According to PBEsol, HfZrVN3 (space group Imm2, orthorhombic) has a formation enthalpy of -1.55 eV per atom.